Simulation summary

- Hf2PtSe4Te2 in Cm, sheet, 1 layer: rVV10 (remark: doubtful) IP 4.90 eV
- SbPS4 in C2221, (110) surface, 5.4 Å film: LDA IP 6.09 eV
- orthorhombic Hg2Zn3S2Te3(010) surface in Imm2, No. 44, 6.4 Å thick layer: r²SCAN IP 4.91 eV
- orthorhombic silver thioarsenate(100) surface in Pmn21, No. 31, 3.9 Å thick layer: MS0 IP 5.71 eV
- trigonal Pt2PdSe6 in P-31m, No. 162, sheet, 1 layer thick: LDA IP 5.67 eV
- monoclinic AuCuSeS3(001) surface in P21/m, No. 11, 7.6 Å thick layer: GGA-PBEsol IP 5.01 eV
- celestine (strontium sulfate), (001) surface, 6.9 Å thick layer: HSEsol IP 8.39 eV
- tetragonal InAl2As2Sb(100) surface in I-4m2, No. 119, 4.2 Å thick layer: LDA IP 5.25 eV